DFT results

Na₄CuP₂ in R3̄m by HSE06 => average DOS within approximately ±0.2 eV of the Fermi level 0.399 states/eV per atom
CsCdTlP₂ in C2/m by WC (remark: doubtful: it includes the strain energy of another functional's geometry) => E_f -0.18 eV atom⁻¹
CuInSi₂O₆ in R3 by MACE-MPA-0 (machine-learned potential) => lowest optical phonon frequency at Γ (imaginary shown as negative) 99.77 cm⁻¹
ZrB in Pnma, constrained to the TiB lattice by PBEsol => average DOS within approximately ±0.2 eV of the Fermi level 0.508 states/eV per atom, Voigt–Reuss–Hill shear modulus 197.6 GPa, modulus of elasticity (Hill average) 503.8 GPa, VRH Poisson's ratio 0.275, longitudinal sound velocity vl (polycrystalline) 8.838 km s⁻¹, S-wave velocity of the polycrystalline material 4.924 km s⁻¹
MoBr₃ in Pm3̄m by r2SCAN (remark: not the ground state; doubtful: the run may have ended in a false, metastable or unconverged electronic or spin state) => density 4.237 g/cm3, average nearest-neighbor distance 2.543 Å, length of lattice vector a 5.086 Å, avg. NN distance at the Br site (2 neighbors) 2.543 Å; vs measured: MoBr3 (hexagonal, P63/mcm): density 4.89 g/cm³ (298 K)
ordered Sn₀.₂Ge₀.₈Te in Cm by PBE0@PBE (remark: doubtful) => computed VBM–CBM gap 0.96 eV
Ca4CdSn2 in R-3m, on the lattice of Ca4ZnSn2 by LDA => average DOS within approximately ±0.2 eV of the Fermi level 0.197 states/eV per atom
Ti₈FeCo₃In₄ in P1 by r2SCAN => computed VBM–CBM gap 0.00 eV
Hf4Co2Cu in R-3m, +2.4% uniaxial strain along [0001] by PBEsol => average volume per atom 17.2 Å^3/atom
ZrSn₃O₈ in Cm by r2SCAN => mean first-shell distance ⟨R⟩ for the Sn site 2.072 Å
Cd3Zn4S3Se4 in R3m by PBEsol => computed VBM–CBM gap 0.00 eV
Cd₃Hg₂ZnTe₆ in P3m1 by MACE-MPA-0 (machine-learned potential) => E_f -0.38 eV atom⁻¹